Simulation summary

- As3 Ga4 In1 P2 (space group R3m): revPBE+D3(BJ) formation energy -0.3 eV atom⁻¹
- Ge1 Pt2 Si1 (space group P2_1/m): PBEsol formation energy -0.6 eV atom⁻¹
- Co2 Fe6 Ni3 Pt1 (space group Pm), +2.4% biaxial strain in the (001) plane: PBE total magnetic moment per atom 1.8 μB per atom
- Br1 Cu2 Sb1 (space group P3m1): PBEsol volume 21 Å^3/atom